Within HISS, a near-interface V_O–N defect at Al2O3 on the cation-terminated In0.5Ga0.5As(001) surface (distance into In0.5Ga0.5As from interface 1: 0.1 Å (upper cation-terminated (001) face of In0.5Ga0.5As, Al2O3 overlayer)) (remark: one site in one model; a metastable level in HSE06; includes a wider rearrangement of the stack; the same calculation in HSE06 missed its lab check) is found to have an ε(+1/0) − E_VBM, In0.5Ga0.5As of 0.63 eV and an ε(0/-1) − E_VBM, In0.5Ga0.5As of 0.39 eV.
Within HISS, interstitial H near the interface of pseudomorphic In0.5Ga0.5As on InP(001) (3.1 Å into the In0.5Ga0.5As from interface 1, bonded to 1 As at charge +1, bonded to 1 Ga at charge -1) (remark: one site in one model; a metastable level in HSE06; its depth differs with its charge; the same calculation in HSE06 missed its lab check) is found to have an ε(0/-1) − E_VBM, In0.5Ga0.5As of 0.67 eV.